[GGA-PBEsol] trigonal ordered Mg0.5Zn0.5RuGa (P-3m1): resistivity at 300 K = 25 μΩ cm
[GGA-PBEsol] Mo6RuAl (Pm-3) (remark: doubtful): resistivity at 300 K = 161 μΩ cm
[GGA-PBEsol] hexagonal HfNSbZr (P-6m2): resistivity at 300 K = 25 μΩ cm
[r2SCAN meta-GGA] cubic Ag2BPd6 (Fm-3m): resistivity at 300 K = 3 μΩ cm
[r2SCAN meta-GGA] ScAg5Si (P4/mmm): resistivity at 300 K = 23 μΩ cm
[r2SCAN meta-GGA] Ti3VC2As2 (P3m1): resistivity at 300 K = 68 μΩ cm
[GGA-PBEsol] tetragonal PtRhTiZn (I-4m2), on the lattice of TiPtNiZn: resistivity at 300 K = 9 μΩ cm
[GGA-PBEsol] PtRh5 (P-62m): resistivity at 300 K = 11 μΩ cm